3C-silicon carbide (F4̄3m, no. 216), scandium substitutional on carbon (ScC), +3 charge state, Sc relaxes to an interstitial-like position next to the vacated site
functional: PBEsol (partly with r2SCAN force constants) + T-matrix
remark: not checked against measurements; the defect's scattering is probably a little low; a weak resonance can come from the cell's size; from a small supercell, whose images affect the defect strongly
resonant phonon-scattering frequency: 2.3 THz